a mean-field microkinetic model on r²SCAN+rVV10//rev-vdW-DF2 (worse than guessing on published processes) predicts that Ir growth on Ir(211) by thermal ALD with alternating pulses of Ir(acac)3 and H2O (doses: 10 Pa for 2 s then 100 Pa for 10 s, with 5 s purges, acac: acetylacetonate) (remark: this model missed its lab check; every site acts as a step edge in the model; the model has no sink for the precursor's carbon, so any that stays limits growth; no growth of Ir, with solid C favoured; that may be false, as this functional puts deposition too far uphill) has a net Ir atom uptake per ALD cycle at 100 °C of 0.00 atoms/nm².